Task: estimate the PET-OMat-S (machine-learned potential) result for Pd2AuAl3 (P4/mmm).
Answer: lowest optical phonon at the zone centre (negative if imaginary) 46.02 cm⁻¹

Task: estimate the DFT-HSE06 result for HfNbCS (P-6m2) (remark: doubtful: it includes the strain energy of another functional's geometry).
Answer: formation energy -1.22 eV/atom

Q: What does DFT (LDA) give for LuAu4Sn (P6/mmm)?
A: The density of states within about 0.2 eV of the Fermi level is 0.418 states/eV per atom.

Task: estimate the DFT-PBEsol result for ordered InGa0.5Al0.5Sb0.5As2.5 (Cm) (+3% uniaxial strain along [001]).
Answer: energy relative to the unstrained cell 3.785 meV/atom and uniaxial stress, positive in tension 1.596 GPa

Task: estimate the r2SCAN+D3(BJ) result for MoBr6 (P-31m) (at 1.5 GPa).
Answer: volume 26.9 Å³/atom

Task: estimate the DFT-HSE06 result for ZnGa3Ge4 (Imm2) (remark: doubtful: it includes the strain energy of another functional's geometry).
Answer: formation energy 0.27 eV/atom

Q: What does EAM (force field) give for Ta2AlCo5 (C222) (-1.2% uniaxial strain along [100]) (remark: without LO-TO splitting)?
A: The highest zone-center phonon frequency is 342 cm-1.

Task: estimate the PET-OMAD-S (machine-learned potential) result for V6In2N (Fm-3m).
Answer: bulk modulus 188 GPa

Task: estimate the DFT-HSE06 result for ordered Mo0.5W0.5Ge2 (Cmmm) (at 9 GPa).
Answer: calculated band gap 0.00 eV

Task: estimate the HSE03 result for Ag5Sn (R32).
Answer: calculated band gap 0.00 eV

Q: What does DFT (LDA) give for Ru3TiAl2 (P-3m1)?
A: The calculated band gap is 0.00 eV.

Task: estimate the HSE06+D3(BJ) result for rhombohedral dibismuth tritelluride (R-3m) (at 6 GPa).
Answer: calculated smallest direct gap 0.553 eV
When Bi2Te3 (R-3m) at ambient pressure is measured, the smallest direct gap is 0.18 eV.

Task: estimate the DFT (LDA) result for TaGe (I41md) (on the lattice of TaP).
Answer: density of states within about 0.2 eV of the Fermi level 0.768 states/eV per atom and mean Fermi velocity 2.652 10⁵ m/s

Q: What does PET-OMat-S (machine-learned potential) give for Ni5Al3 (Cmmm) (+2% biaxial strain in the (100) plane, other dimensions held)?
A: The energy relative to the unstrained cell is 10.11 meV/atom and the mean in-plane stress, positive in tension is 6.611 GPa.

Task: estimate the DFT-r2SCAN result for Hf3TiN (Pm-3m).
Answer: formation energy -0.77 eV/atom

Task: estimate the HSEsol+SOC result for InAuNiSn (P3m1) (+0.75% biaxial strain in the (11-20) plane).
Answer: density of states within about 0.2 eV of the Fermi level 0.385 states/eV per atom, mean Fermi velocity 9.792 10⁵ m/s and mean in-plane stress, positive in tension 1.056 GPa

Task: estimate the r2SCAN+D4 result for Cs2Rb3LiF6 (C2).
Answer: mean electronic relative permittivity 2.105 and long-wavelength refractive index (mean over directions) 1.451

Task: estimate the DFT (LDA) result for Ti2NbIr (P42/mmc).
Answer: density of states within about 0.2 eV of the Fermi level 1.110 states/eV per atom

Q: What does DFT-PBEsol give for ScGaO3 (Pcca)?
A: The calculated band gap is 3.61 eV.

Task: estimate the DFT-PBEsol result for Ge2Sn4SiC (Amm2) (remark: doubtful: the cell and its end members may not have kept one structure).
Answer: energy of mixing from Ge2Si5C and Ge2Sn5C in the Amm2 structure 26.75 meV/atom

Task: estimate the DFT-PBEsol result for CsLi2TeBr (I4mm).
Answer: lowest optical phonon at the zone centre (negative if imaginary) 49.99 cm⁻¹, mean electronic relative permittivity 3.962, mean lattice thermal conductivity at 300 K 0.685 W/(m K), lattice thermal conductivity across the c axis at 300 K 0.853 W/(m K), lattice thermal conductivity along the c axis at 300 K 0.350 W/(m K) and mean lattice thermal conductivity at 300 K with a single isotope of each element 0.693 W/(m K)

Task: estimate the DD-r2SCANH result for Cd3NCl2I (Pm).
Answer: calculated smallest direct gap 2.617 eV

Q: What does BEEF-vdW give for Y2Pt2Au (Immm)?
A: The volume is 21.9 Å³/atom.

Q: What does DFT-HSE06 give for ordered GeS0.125Se0.375Te0.5 (R-3m)?
A: The mean electron effective mass is 0.11 m_e.

Task: estimate the HISS result for B20 cobalt monogermanide (remark: without LO-TO splitting).
Answer: highest zone-center phonon frequency 321 cm-1

Task: estimate the BEEF-vdW result for TaTiW8 (P-1).
Answer: formation energy -0.06 eV/atom

Q: What does DFT-HSE06 give for ScCu4In (F-43m) (+0.8% uniaxial strain along [001])?
A: The calculated band gap is 0.00 eV.

Task: estimate the DFT-r2SCAN result for W3VCN (Imm2) (+3% biaxial strain in the (010) plane, other dimensions held).
Answer: mean distance to the nearest neighbour 2.105 Å, shortest distance from C to its first shell of neighbours 2.114 Å and longest distance from C to its first shell of neighbours 2.171 Å

Task: estimate the PET-OMat-S (machine-learned potential) result for Mo2NiRh (Cmmm).
Answer: formation energy -0.07 eV/atom

Q: What does rVV10+U give for ErPtP (F-43m)?
A: The lowest optical phonon at the zone centre (negative if imaginary) is 114.4 cm⁻¹.

Task: estimate the DFT-PBEsol result for ordered InP0.5Sb0.5 (C2/m).
Answer: lattice constant a 6.831 Å, lattice constant b 3.941 Å, lattice constant c 7.423 Å, density 6.673 g/cm³, mean distance to the nearest neighbour 2.809 Å and mean distance from P to its 6 nearest neighbours 2.731 Å

Q: What does r2SCAN+D4 give for orthorhombic LaInO3 (Pnma) (-1.5% uniaxial strain along [100])?
A: The mean electronic relative permittivity is 4.472 and the long-wavelength refractive index (mean over directions) is 2.115.